First-principles data

aqueous [VO2Cl2]⁻, tetrahedral, singlet / B3LYP-D4/C-PCM with 12 explicit outer waters / mean length of the V–Cl bonds 2.220 Å / average vanadium–oxo bond length 1.613 Å / number of hydrogen bonds accepted from the solute by outer-shell water molecules 0.00 / hydrogen-bond number N_HB (donor: outer waters, acceptor: solute) 5
[VOCl₂(OH)(H₂O)]⁻ in aqueous solution, trigonal bipyramidal, doublet / B3LYP-D4/C-PCM with 12 explicit outer waters / mean length of the V–Cl bonds 2.401 Å / average vanadium–oxo bond length 1.592 Å / mean V–O(hydroxido) bond length 1.902 Å / mean V–O(water) bond distance 2.043 Å / number of hydrogen bonds accepted from the solute by outer-shell water molecules 3 / hydrogen-bond number N_HB (donor: outer waters, acceptor: solute) 5
[VCl(OH)(H₂O)₄]⁺ dissolved in water, oct., spin mult. 3 / B3LYP-D4/C-PCM with 12 explicit outer waters / mean length of the V–Cl bonds 2.466 Å / mean V–O(hydroxido) bond length 1.899 Å / mean V–O(water) bond distance 2.048 Å / number of hydrogen bonds accepted from the solute by outer-shell water molecules 8 / hydrogen-bond number N_HB (donor: outer waters, acceptor: solute) 4
[VCl₂(H₂O)₄]⁺ dissolved in water, oct., spin mult. 3 / B3LYP-D4/C-PCM with 12 explicit outer waters / mean length of the V–Cl bonds 2.431 Å / mean V–O(water) bond distance 2.011 Å / number of hydrogen bonds accepted from the solute by outer-shell water molecules 8 / hydrogen-bond number N_HB (donor: outer waters, acceptor: solute) 5
[VCl₂(OH)(H₂O)₃]⁺ dissolved in water, octahedral, one unpaired electron / B3LYP-D4/C-PCM with 12 explicit outer waters / mean length of the V–Cl bonds 2.363 Å / mean V–O(hydroxido) bond length 1.663 Å / mean V–O(water) bond distance 2.062 Å / number of hydrogen bonds accepted from the solute by outer-shell water molecules 6 / hydrogen-bond number N_HB (donor: outer waters, acceptor: solute) 3
[VOCl(H₂O)₄]⁺ dissolved in water, octahedral, one unpaired electron / B3LYP-D4/C-PCM with 12 explicit outer waters / mean length of the V–Cl bonds 2.393 Å / average vanadium–oxo bond length 1.586 Å / mean V–O(water) bond distance 2.122 Å / number of hydrogen bonds accepted from the solute by outer-shell water molecules 8 / hydrogen-bond number N_HB (donor: outer waters, acceptor: solute) 2
[VO₂Cl(OH)]⁻ in aqueous solution, tetrahedral, S = 0 / B3LYP-D4/C-PCM with 12 explicit outer waters / mean length of the V–Cl bonds 2.239 Å / average vanadium–oxo bond length 1.627 Å / mean V–O(hydroxido) bond length 1.791 Å / number of hydrogen bonds accepted from the solute by outer-shell water molecules 1 / hydrogen-bond number N_HB (donor: outer waters, acceptor: solute) 6